Simulation summary

monoclinic Pd3CoPtNi5 (No. 6) (under biaxial strain of -1.5% in the (001) plane) was studied in BEEF-vdW, where its net magnetic moment μ equals 0.62 μB per atom.
Within SCAN, cubic Co4N (tetracobalt nitride) (No. 221) (+2% axial strain in the [001] direction) is found to have a net magnetic moment μ of 1.33 μB per atom.
tetragonal MnFe2PtPd2 (No. 99) was studied in GGA-PBEsol, where its net magnetic moment μ equals 0.00 μB per atom.
Within mBEEF, tetragonal ZnRhCo2C (No. 123) is found to have a net magnetic moment μ of 0.24 μB per atom.
Within GGA-PBEsol, tetragonal BaMn2As2 (barium manganese arsenide) (No. 139) ((100) plane strained biaxially by +2%, remaining dimensions unchanged) is found to have a net magnetic moment μ of 0.00 μB per atom.
cubic HfMnIrGe (No. 216) (at the lattice parameters of TiMnIrGe) was studied in GGA-PBEsol, where its net magnetic moment μ equals 0.00 μB per atom.
cubic MnGa4 (No. 229) ((110) plane strained biaxially by +2%, remaining dimensions unchanged) was studied in GGA-PBEsol (remark: not the ground state), where its net magnetic moment μ equals 0.12 μB per atom.
monoclinic Hf2TiRuO8 (No. 12) was studied in r²SCAN, where its net magnetic moment μ equals 0.17 μB per atom.